Computed values

At the GGA-PBEsol level, WC-type vanadium nitride shows a resistivity at 300 K of a square wire 8 nm wide of 68.7 μΩ cm. According to GGA-PBEsol, LaIrAs (space group I4$_{1}$md, #109) has a resistivity at 300 K of a square wire 8 nm wide of 145.4 μΩ cm. At the GGA-PBEsol level, YThN2 (space group P4/mmm) shows a resistivity at 300 K of a square wire 8 nm wide of 26.2 μΩ cm. According to GGA-PBEsol, zirconium thallium carbide MAX phase has a resistivity at 300 K of a square wire 8 nm wide of 21.4 μΩ cm. According to GGA-PBEsol, Sc$_{5}$P$_{4}$Se (space group I4/m, #87) has a resistivity at 300 K of a square wire 8 nm wide of 28.8 μΩ cm. According to GGA-PBEsol, strontium digallide (space group P6/mmm, #191) has a resistivity at 300 K of a square wire 8 nm wide of 41.6 μΩ cm. According to GGA-PBEsol, In3Se2 (space group R-3m) has a resistivity at 300 K of a square wire 8 nm wide of 61.3 μΩ cm. At the GGA-PBEsol level, Sc5GeSe5 (space group C2/m) shows a resistivity at 300 K of a square wire 8 nm wide of 44.5 μΩ cm.